When NH2NH adsorbed on Rh(111) is calculated with r2SCAN+rVV10//rev-vdW-DF2 (remark: the same calculation in rev-vdW-DF2 missed its lab check; the slab's lower magnetic state isn't used), the formation energy w.r.t. NH$_3$(g) + H$_2$(g) is 0.42 eV.
When Sr-site-substituted SrTiO$_3$ in the perovskite structure (1 Ba per 4 f.u.) ((001) film clamped to the lattice of SrVO3, space group Cmm2, pseudocubic axes a ≤ b, single domain at 0 K and fixed strain) is calculated with r2SCAN+rVV10 with PBEsol's Born charges and ε∞ (remark: this method missed its lab check; for one orientation of the dopants; the cell is polar, so this may be a frozen ferroelectric's response; r2SCAN+rVV10 missed a lab check of how strain shifts anatase's soft mode; omits the quantum motion that keeps real SrTiO3 non-polar), the polarisation response to a 1 MV/cm field normal to the film, in the more polarisable sense is 3.32 μC/cm2 and the stored energy density at an out-of-plane field of 1 MV/cm in the softer direction is 1.65 J/cm³.
When C replacing O (C$_{\mathrm{O}}$) in cubic Dy$_2$O$_3$ is calculated with G₀W₀@r2SCAN + r2SCAN relaxation energies (remark: the host's gap may be too narrow; not converged with the cell's size; not checked against measurements; 4f levels left out), the (-1/-2) defect level above the top of the valence band is 4.34 eV.
When the gas-phase dissociative ionization e⁻ + CF3CF2CHF2 → n-C3F7⁺ + H + 2 e⁻ (parent molecule: 1,1,1,2,2,3,3-heptafluoropropane) is calculated with ωB97M-V//ωB97X-D3(BJ), the thermochemical onset at 0 K is 13.38 eV.
We ran r2SCAN on an In atom (bonded to 6 O at 2.06 to 2.34 Å) in amorphous In-Ga-Zn oxide (In:Ga:Zn = 4:1:1) (defect-free, quenched sample 3) (remark: such values missed their lab check, which had only other elements; a learned potential made the glass) and found that its ¹¹⁵In quadrupolar coupling constant C_Q is 270 MHz and its quadrupole asymmetry parameter η is 0.37.
We ran r2SCAN ΔSCF on r2SCAN+rVV10 geometries on a C atom (in C2H5O; bonded to 3 H and C) of reacted Si(OEt)4 (split into C6H15O3Si (on O and Zn) and C2H5O (on Zn)) on pristine surface of amorphous InGaZnO$_4$ (0.86 nm⁻² coverage) (remark: not checked against measurements; one small patch, and a learned potential made the glass; other products may be lower) and found that its core-level C 1s binding-energy shift (relative to C bonded to 3 H and C in gaseous Si(OEt)4) is -0.25 eV, its initial-state part of the C 1s shift (relative to C bonded to 3 H and C in gaseous Si(OEt)4) is 0.86 eV and its final-state (screening) part of the C 1s shift (relative to C bonded to 3 H and C in gaseous Si(OEt)4) is -1.11 eV.
We ran r2SCAN+rVV10 on the reaction Ru(C5H5)(CO)2* + H2 → RuH(C5H5)(CO)2* + H* (with that H on an atom that held the fragment, and then RuC7H6O2 leaves to the gas) on amorphous SiO2 with 4.1 OH per nm², carrying the product of O-H* + RuCpEt(CO)2 → O-Ru(C5H5)(CO)2* + C2H6 (1.45 nm² supercell) (remark: one patch of a glass that a learned potential made; the precursor's own reaction is doubtful; the slab has a lower form) and found that its length of the H-O bond created by the reaction, measured in the product is 0.99 angstrom and its length of the Ru-H bond created by the reaction, measured in the product is 1.60 angstrom.
When a lattice Ge atom given an initial recoil energy in Ge [Fd-3m] (single 14.3 eV recoil along [-1 -0.32 -0.49] in a 144-atom cell at 0 K, 4-fold Ge coordination, launched 54° from the vector to a bonded neighbour, initial line of flight passing 0.6 Å from the Ge atom 4.7 Å ahead) is calculated with r2SCAN (remark: not checked against measurements), the E$_{stored}$ (relaxed defect configuration) is 6.01 eV.
When the band of the bend of OH bonded to Hf (one mode per cell) at the reacting site before the step O-H* + MoO2Cl2 → O-MoO2Cl* + HCl on OH-covered monoclinic HfO$_2$(-111) (2.3 terminal OH nm⁻², 2.3 bridging OH nm⁻²) (cell area 1.3 nm²) is calculated with r2SCAN+rVV10 (remark: such values missed their lab check in r2SCAN+rVV10), the harmonic wavenumber is 693 1/cm.
We ran HSE06 on H on N's site in GaAl7N8 [Cm] (an ordered alloy, on the 4b site with 3 Al + 1 Ga neighbours at a mean 1.90 Å) (remark: a charge may not be stable) and found that its lower end of the stable charge-state range is -2 e.
We ran rev-vdW-DF2 on the (221) facet of CoSi$_2$ [Fm-3m] (outer planes as cut: Si2/Co/Si2/Co at depths of 0.0/0.4/0.9/1.3 Å) (remark: not checked against measurements) and found that its E$_{surf}$ (at mid-range chemical potentials) is 1.91 J/m^2, its E$_{surf}$ (Si-poor limit) is 1.94 J/m^2 and its E$_{surf}$ (Si-rich limit) is 1.88 J/m^2.
When the reaction GeH$_3$-OH + HF + H$_3$O⁺ (Ge–O cleavage, aq) (extra explicit H2O: 3, etchant: 1 mol/L, preassociated, mechanism: associative) is calculated with ωB97M-V/C-PCM//B3LYP-D4 (remark: this method missed its lab check; in ωB97M-V/SMD it lies below a neighboring minimum, so is no barrier from that side), the ΔG$_{TS1}$ referenced to the separate reactants (Ge–F bond making and H transfer, T = 25 °C) is 8.4 kJ/mol.
We ran ωB97M-V//ωB97X-D3(BJ) on gaseous InMe2(acac) (name: (acetylacetonato)dimethylindium) (remark: not checked against measurements) and found that its vertical IE is 8.40 eV, its adiabatic ionization energy is 7.88 eV, its EA_ad is 0.18 eV and its anion vertical electron detachment energy (VEDE) is 0.58 eV.
When NTi [Fm-3m] (under uniaxial compression along [110], all other stress components relaxed) is calculated with r2SCAN (remark: past the first instability in r2SCAN), the true stress in compression at 20% strain is 127.4 GPa, the true stress in compression at 22% strain is 135.2 GPa, the true stress in compression at 23% strain is 136.6 GPa, the true stress in compression at 23.5% strain is 137.4 GPa, the true stress in compression at 24% strain is 136.8 GPa and the true stress in compression at 25.1% strain is 139.8 GPa.
We ran r2SCAN-D4//ωB97X-D3(BJ) on the gas-phase dissociation borazine → H5B3N3 (SMILES [B]1NBNBN1) + H (remark: not checked against measurements) and found that its BDE(0 K) is 4.37 eV.
When the RP-type layered perovskite Sr$_2$TiO$_4$ (fully relaxed, space group I4/mmm, axes of the ideal Ruddlesden-Popper cell with a ≤ b) is calculated with PBEsol on r2SCAN+rVV10 geometries (remark: not checked against measurements), the average BEC of O along a is -2.95 e, the mean oxygen dynamical effective charge along the b axis is -2.95 e and the mean oxygen Born dynamical charge along c is -2.64 e.
When an O atom (bonded to 3 In and 1 Ga at 2.01 to 2.20 Å) in amorphous indium gallium zinc oxide with an atomic ratio of In:Ga:Zn = 10:1:1 (quenched structure 3, no defects) is calculated with HSE06 on r2SCAN geometries (remark: such values missed their lab check; a learned potential made the glass), the ¹⁷O quadrupole coupling C_Q (eQV_zz/h) is -2.11 MHz.
We ran r2SCAN+rVV10 with HSE06 band edges on Cr in an interstitial position (Cr$_{\mathrm{i}}$) in alpha-GeSe [Pnma] (chemical potentials referenced to the elemental phases) (remark: a lower state may be missing; not checked against measurements) and found that its formation energy ΔE$_f$ with the Fermi level at the center of the bandgap is 1.10 eV and its favoured charge state with the Fermi energy at the middle of the band gap is 1 e.
When the reaction Sn (adatom) + Si (top layer) → Sn (top layer) + Si (adatom) (an adatom's exchange into the top layer) on clean Si(001)-(2×1) surface, ε$_{xx}$ = ε$_{yy}$ = −3.0% (2.22 nm² surface cell) is calculated with rev-vdW-DF2//r2SCAN+rVV10 (remark: not checked against measurements), the energy barrier is 1.41 eV and the reverse barrier height E$_b$,rev is 0.82 eV.
When BaRh2P2 [I4/mmm] (r2SCAN structure) is calculated with PBEsol, the Fermi velocity averaged over the Fermi surface is 4.86 ×10⁵ m/s.
We ran ωB97X-D3(BJ) on the gas-phase oxidative addition MoCp(CO)(NO) + H2O → MoHCp(OH)(CO)(NO) and found that its Hirshfeld (stockholder) charge of molybdenum in the product is 0.50 e.
We ran ωB97M-V/SMD//B3LYP-D4 on Si–Si bond cleavage in the SiGe cluster model SiH$_2$(OH)-Si(GeH$_3$)$_3$ by F⁻ in aqueous solution (3 additional explicit H₂O, etchant at 1 mol L⁻¹, associative reaction path) (remark: this method missed its lab check) and found that its in vacuo electronic energy contribution to the free energy of activation at 25 °C is -113.1 kJ/mol, its continuum solvation correction ΔΔG_solv to the free-energy barrier at 25 °C is 78.2 kJ/mol, its zero-point vibrational energy (ZPVE) contribution to the Gibbs energy of activation at 25 °C is 11.4 kJ/mol, its thermal contribution to the activation enthalpy (excluding zero-point energy) at 25 °C is -3.0 kJ/mol and its −TΔ‡S (25 °C) is 65.1 kJ/mol.
We ran rev-vdW-DF2 on r2SCAN+rVV10 geometries on the reaction Si-Si + NH3 → Si-NH2 + H-Si of one molecule with one Si-Si bond in a-SiC:H (42 at.% H, Si$_{40}$C$_{44}$H$_{60}$) (single representative site, bond length 2.21 Å, nearest neighbors 1 H, 2 C and 1 Si for the attacked Si and 3 C and 1 Si for the leaving Si, whose other bonds lie at 88°, 100° and 115° to the breaking bond) (remark: barely checked against measurements; the glass is a bond-switching model; other bonds change too; probably about 0.2 eV too low, to judge by coupled cluster on molecules; the attacked bond doesn't fully break) and found that its E$_{TS}$ (vs. free gas + empty glass) is 2.90 eV and its activation energy E$_a$ from the lowest-energy pre-reaction state at the bond is 2.89 eV.
When Na on Si's site in zinc-blende GeSi [F-43m] is calculated with HSE06 (remark: a charge may not be stable; not converged with the cell's size), the (-2/-3) defect level above the top of the valence band is 1.09 eV and the (-2/-3) defect level below the bottom of the conduction band is 0.00 eV.